Simulation summary

rev-vdW-DF2 gives the reaction Co(CO)2* → Co(CO)* + CO* on Co(0001) a TS Co···O distance (bond cleavage) of 3.15 Å, a ν_imag of the transition state (magnitude, slab frozen) of 31 1/cm, a net charge on the adsorbate at the saddle point (Bader partitioning) of -0.72 e and a zero-point energy correction to the forward activation energy of -0.04 eV.